Crystal & Symmetry & Functional & Remark & Calculated band gap E$_g$ [eV] \\
\hline
ScHfNiSi2 & C2/m & r2SCAN meta-GGA & - & 0.0 \\
RbNi$_2$Se$_3$ (rubidium nickel selenide) & R-3m, rhombohedral & HSE06 hybrid DFT & - & 1.0 \\
NaTbP2S6 & P-1 & HSE06 hybrid DFT & 4f levels left out & 3.6 \\
Er(SeO3)F & P21/c & HSE06 hybrid DFT & 4f levels left out & 5.9 \\
YbCmO4 & R-3m & HSE06 hybrid DFT & - & 0.0 \\
MnPt2Al8 & Immm & r2SCAN meta-GGA & - & 0.0 \\
Mg$_2$SnSiN$_4$ & I-42m, tetragonal & HSE06 hybrid DFT & - & 2.7 \\
K$_5$Tl$_3$O (potassium thallium oxide) & Cmcm, orthorhombic & HSE06 hybrid DFT & - & 0.3 \\